We ran scalar-relativistic r2SCAN on a pair of neutral F and Ne atoms in vacuum (lowest electronic state found) and found that its highest occupied orbital energy (1.3 Å apart) is -6.45 eV, its highest occupied orbital energy (1.4 Å apart) is -8.31 eV, its highest occupied orbital energy (1.5 Å apart) is -9.55 eV, its highest occupied orbital energy (1.6 Å apart) is -9.81 eV, its highest occupied orbital energy (1.8 Å apart) is -10.21 eV and its highest occupied orbital energy (2 Å apart) is -10.47 eV.

When the product complex of the gas-phase ligand exchange Ti(N(CH3)2)3Cp + AlH3 → TiH(N(CH3)2)2Cp + AlH2(N(CH3)2) (singlet) is calculated with PBE0-D3(BJ)//ωB97X-D3(BJ) (remark: not checked against measurements), the enthalpy at 298 K relative to the separated reactants is -158.8 kJ/mol.

We ran RPBE ΔSCF on r2SCAN+rVV10 geometries on a surface N atom (bonded to 3 Ta, and to Si of the adsorbate; 0.8 Å above the adsorbate-free surface's top heavy atom) beside reacted SiH3(NiPr2) (split into C6H16NSi (on N and Ta) and H (on Ta)) on clean (100) facet of the cubic polymorph of TaN (distorted structure) (coverage 0.65 per nm²) (remark: its lab check passed, but had no case like this; the thin slab distorts; the surface is metastable, as it has a lower form; the slab is probably too thin, so it may be 0.4 eV off; other products may be lower) and found that its core-level N 1s binding energy (from the Fermi level, calibrated to one measured line) is 396.74 eV and its core-level N 1s binding-energy shift (relative to the substrate's own line) is -1.71 eV.

We ran DFT-r2SCAN on the bcc W(110)/Cl/bcc W(110) junction with 7 Cl atoms per nm² (listed from the bottom up, close-packed rows parallel) (remark: this method missed its lab check; an idealized interface; a lower structure may exist) and found that its work of separation (at the weakest cut) is 1.81 J/m².